When hafnon (hafnium orthosilicate) (under uniaxial strain of +0.5% in the [001] direction) is calculated with GLLB-SC, the direction-averaged hole mass m<sub>h</sub> (harmonic mean) is 2.878 m0.
When Te2SeSO8 in Cm (+0.5% uniaxial strain along [010]) is calculated with DFT (r2SCAN), the direction-averaged hole mass m<sub>h</sub> (harmonic mean) is 3.471 m0, the E(ε) − E(0) is 0.202 meV/atom and the uniaxial tensile stress (negative in compression) is 1.149 GPa.
We ran DFT-PBEsol on zinc(II) oxide (+2.4% equibiaxial strain in (10-10)) and found that its direction-averaged hole mass m<sub>h</sub> (harmonic mean) is 0.386 m0, its E(ε) − E(0) is 6.900 meV/atom and its average of the two in-plane principal stresses (tension taken as positive) is 4.513 GPa. Measurements on unstrained ZnO (wurtzite, P63mc) find a hole mass of 0.59 m_e (single value).
When tellurium(IV) oxide in Ima2, orthorhombic is calculated with DFT-PBEsol, the direction-averaged hole mass m<sub>h</sub> (harmonic mean) is 1.270 m0.